{"formula": "TiAl3", "sg": "I4/mmm", "case": "He migration by the interstitial mechanism, at the highest saddle for diffusion within the (001) plane, He next to 3 Al", "xc": "r2SCAN", "ħω of He (softer of two modes perpendicular to the path, fixed host) [meV]": 56, "higher He vibrational frequency ħω normal to the jump path in a rigid host lattice [meV]": 66}